First-principles data

According to r2SCAN+rVV10, monoclinic C12H10B2N2O2 (P21/c, no. 14) has a single-crystal elastic constant C46 of 3.8 GPa.
At the r²SCAN level, orthorhombic Zn5Cu2Hf (Immm, no. 71) shows a single-crystal elastic constant C11 of 139 GPa, a single-crystal elastic constant C12 of 105 GPa, a single-crystal elastic constant C13 of 82.6 GPa, a single-crystal elastic constant C22 of 179 GPa, a single-crystal elastic constant C23 of 88.9 GPa and a single-crystal elastic constant C33 of 206 GPa.